Computed values

According to r²SCAN, Zr3TiO8 in P-43m (+1.6% biaxial strain in the (001) plane) has a total energy per atom referenced to zero strain of 7.239 meV per atom and a mean biaxial stress (tension positive) of 6.484 GPa.
According to MACE-MPA-0 (machine-learned potential), BAl3P3Sb in P3m1 has a mean atomic volume of 20 A^3/atom.
At the r²SCAN level, Be2Br5ClCs2 in Cm, #8 shows an average high-frequency dielectric constant of 2.733 and a static refractive index n(0) averaged over directions of 1.653.
At the HSE06 level, CHf2N3Nb2 in P-3m1, #164 shows a mean atomic volume of 11 A^3/atom.
At the rev-vdW-DF2 level, Mn2Ge in P63/mmc (-1% biaxial strain in the (0001) plane) shows a mean atomic volume of 12 A^3/atom.
According to BEEF-vdW, BrClO4Pb2Sb2 in Amm2, #38 (under uniaxial strain of -0.8% in the [001] direction) has a calculated lowest direct band-gap energy E_dir of 2.048 eV.
At the PBEsol level, BGa2P3 in P3m1, #156 (under uniaxial strain of -1.2% in the [0001] direction) shows a total energy per atom referenced to zero strain of 1.817 meV per atom and a uniaxial tensile stress (negative in compression) of -2.664 GPa.
At the r²SCAN level, AsGa2In2Sb3 in Pmm2, #25 ((100)-plane biaxial strain: +2%) shows a mean atomic volume of 31 A^3/atom.
According to AM05, BaAuZn2Sn in I4mm has a near-Fermi-level density of states (DOS, window half-width ≈ 0.2 eV) of 0.403 states/eV per atom.
At the mBEEF level, LaAg4 in I4/mmm shows a mean atomic volume of 22 A^3/atom.
At the PBEsol level, BaMgZn2 in Fm-3m, #225 shows a B_0 of 35 GPa.
According to GFN1-xTB (tight binding), AlAs2B5P4 in P3m1, #156 has a mean atomic volume of 14 A^3/atom.